Calculated properties

Calculations on Bi incorporated on the Si sublattice (Bi_Si) in Pd2Si [Fm-3m, cubic] (site fraction 1/8) with LDA (VWN) yield a density of electronic states g(E) within roughly 0.4 eV on either side of the Fermi level of 0.518 states/eV per atom. Calculations on Nb incorporated on the vanadium sublattice (Nb_V) in VSiSb [P4/nmm, tetragonal] (site fraction 1/8) with r²SCAN yield an energy of substitution of -0.32 eV. With MACE-MPA-0 (machine-learned potential), we obtain for Ru2Ni3Al3Si2 [Amm2] a mean atomic volume of 12.2 Å³/atom. Calculations on Pb incorporated on the In sublattice (Pb_In) in MnIn2TeO8 [Cmmm, orthorhombic] (site fraction 1/4) with r²SCAN yield a net spin magnetisation per cell of 6.926 μ_B and a largest local spin magnetic moment μ_spin of 3.013 μ_B. With PET-MAD-S 1.6+D3(BJ) (machine-learned potential), we obtain for ZnKP(11-20) surface [P63/mmc, hexagonal] (6.1 Å thick layer) a specific surface energy of 0.79 J/m2. With rev-vdW-DF2, we obtain for MoW2Ta(110) surface [F-43m, cubic] (6.7 Å thick layer) a vacuum work function of 4.93 eV. With DFT-LDA, we obtain for GaCrAg2F8 [Cmmm, orthorhombic] a largest local spin magnetic moment μ_spin of 2.968 μ_B. Calculations on FeSc2Mg(110) surface [P4/mmm, tetragonal] (4.4 Å thick layer) with DFT-LDA yield a magnetic moment of 0.34 μB per atom. Calculations on Rh2HfY2 [P4/mbm, tetragonal] with GGA-PBEsol yield a mean atomic volume of 20.9 Å³/atom. With r²SCAN, we obtain for Ag incorporated on the Cu sublattice (Ag_Cu) in Al3Cu2PdZr3 [P-62m, hexagonal] (site fraction 1/12) an energy of substitution of 0.67 eV. With HSE, we obtain for Hf substituting for Nb in Nb4N5 [I4/m] (25% Hf) a density of electronic states g(E) within roughly 0.4 eV on either side of the Fermi level of 0.136 states/eV per atom. With GGA-PBEsol, we obtain for Zr3WN6 [Cmc21] a length of lattice vector a of 8.530 Å, a b lattice parameter of 10.83 Å and a c-axis lattice parameter of 5.294 Å. With rVV10, we obtain for As5P3 [P1] a formation energy from the elements of 0.05 eV per atom. With GW (G0W0@r2SCAN), we obtain for a (11-20) film of Sr2AsI (about 9 Å thick (on the ordered crystal's own axes), with Sb for the outermost As) a computed minimum direct energy gap of 2.447 eV. With GGA-PBEsol, we obtain for Al2In3N3P2(010) surface [Cm, monoclinic] (7.2 Å thick layer) a specific surface energy of 0.90 J/m2. With GGA-PBEsol, we obtain for GaSn2Sb [I-42d] a mean atomic volume of 31.9 Å³/atom. With DFT-LDA, we obtain for TiHf3Se8 [P-3m1, trigonal] (remark: doubtful: it includes the strain energy of another functional's geometry) a formation energy from the elements of -1.26 eV per atom. Calculations on SnCsSb [C2/m, monoclinic] with BEEF-vdW yield a density of electronic states g(E) within roughly 0.4 eV on either side of the Fermi level of 0.190 states/eV per atom. With WC, we obtain for Ag2Zr [I4/mmm, tetragonal] a density of electronic states g(E) within roughly 0.2 eV on either side of the Fermi level of 0.565 states/eV per atom and an average vF of 2.452 10⁵ m/s. With GGA-PBEsol, we obtain for CdHg3S2Te2 [Amm2] a bulk modulus of 50 GPa. Calculations on SnRu2La2Si [P4mm, tetragonal] with HSE yield a mean atomic volume of 23.2 Å³/atom. With r2SCAN+SOC, we obtain for a neutral La vacancy (V_La) (site 2 of 4) in Sn2AlLa9 [P4/mmm, tetragonal] (vs. pure elements, 24 atoms/cell) (remark: doubtful: it includes the strain energy of another functional's geometry) a ΔEf of 1.16 eV. Calculations on Cd4Pt4Si3Ge [Pm] with OFR2 (remark: doubtful: it includes the strain energy of another functional's geometry) yield an energy of mixing ΔE_mix (reference states: CdPtSi and CdPtGe, both in space group Pnma) of -0.472 meV/atom. With r²SCAN, we obtain for a neutral Y vacancy (V_Y) (site 1 of 2) in InScY2N4 [C2/m, monoclinic] (supercell of 32 atoms) a computed maximum bandgap in the neighbourhood of the Fermi energy of 1.594 eV and a computed E_LUMO − E_HOMO of 0.000 eV.